Calculated properties

Compound  Symmetry  Theory  Width of the photon-energy range with indefinite permittivity [eV]  Chroma in the L*a*b* color space  L*  Colour coordinate a*  CIELAB b*  Minimum principal-axis plasma energy ħω_p,min [eV]
BaAl₆Ge₂  P4/mmm  r2SCAN  0.14  6  82  5  -4  3.38
NiPdAs  P-62m  r2SCAN  0.00  2  77  1  2  3.94
Zn₈BN  P3m1  r2SCAN  0.23  9  83  2  9  1.07
Zr2CSb  P63/mmc  r2SCAN  0.00  8  76  6  5  4.20